1. θ-aluminum(III) oxide, N_O-N_O associate, charge +1, spin 1/2, on the O site with 3 Al at a mean 1.79 Å and the O site with 3 Al at a mean 1.79 Å, about C2h symmetry, nucleus: O with 3 Al at 1.76 to 1.88 Å, 2.96 Å from the atom with the most spin, mean of 4 alike: PBEsol on HSE06 geometries (remark: this charge is never the stable one) Fermi contact hyperfine coupling a_iso of ¹⁷O -0.49 MHz, anisotropic part b of the ¹⁷O hyperfine interaction (A∥ = a_iso + 2b) -2.17 MHz, e²qQ/h for ¹⁷O 2.45 MHz, spin-up minus spin-down electron count in the atom's Voronoi cell 0.013 electrons
2. monoclinic hafnium(IV) oxide in P2_1/c, Lu_Hf-Y_Hf associate, charge -1, spin 1/2, about C1 symmetry, nucleus: O with 2 Hf at 2.00 to 2.09 Å and 1 Lu at 2.16 Å, 2.78 Å from the atom with the most spin: DFT-HSE06 (remark: this charge is never the stable one) Fermi contact hyperfine coupling a_iso of ¹⁷O -7.41 MHz, anisotropic part b of the ¹⁷O hyperfine interaction (A∥ = a_iso + 2b) -6.07 MHz, e²qQ/h for ¹⁷O 1.13 MHz, quadrupolar asymmetry parameter ηQ 0.28, spin-up minus spin-down electron count in the atom's Voronoi cell 0.034 electrons, atomic s spin population ρs (PAW sphere) 0.001 electrons